crystal  symmetry  method  formation energy [eV/atom]
LiCd2InTe3Se  Cm  r²SCAN  -0.73